DFT results

Calculations on the Br2 Cl4 Cs2 Ir1(100) surface (space group I4/mmm) (11.1-Å-thick slab) with LDA yield an E_vac − E_F of 6.15 eV. With GGA-PBEsol, we obtain for the Pd4 Si2 Sr1(001) surface (space group P42/mnm) (9.4-Å-thick slab) an E_vac − E_F of 3.83 eV. Calculations on H6 Ni1 Sr1 (space group R-3m) with HSE yield an average volume per atom of 9.4 Å³/atom. With r²SCAN, we obtain for Al_{Ge} in Ge1 Si1 Ta2 V2 (space group P4mm) (substituted fraction x = 1/4) a unit-cell edge length a of 3.557 Å, a cell length c of 7.049 Å, an average distance from the dopant site to its 9 nearest neighbors of 2.620 Å and a change in average atomic volume of 0.259 %. Calculations on Sb1 Si1 V1 (space group P4/nmm) with r2SCAN+rVV10 yield a formation energy of -0.33 eV per atom. With r²SCAN, we obtain for Bi_{Te} (next to 3 Cd and 1 Zn) in Cd1 Se2 Te3 Zn4 (space group Cm) (substituted fraction x = 1/9) a unit-cell edge length a of 7.328 Å, a b of 4.236 Å, a cell length c of 17.84 Å, an average distance from the dopant site to its 4 nearest neighbors of 2.755 Å and a change in average atomic volume of 0.150 %. With GGA-PBEsol, we obtain for Ga5PSb4 (space group Imm2) an average volume per atom of 26.6 Å³/atom. Calculations on Mn_{Al} in CuAlTe2 (copper aluminum ditelluride) (space group I-42d) (substituted fraction x = 1/10) with GGA-PBEsol (remark: doubtful: the moment doesn't fit the electron count, so bands are partly filled on this k-mesh) yield a total spin magnetic moment of the cell of 4.101 Bohr magnetons and a maximum site-projected spin moment of 3.996 Bohr magnetons.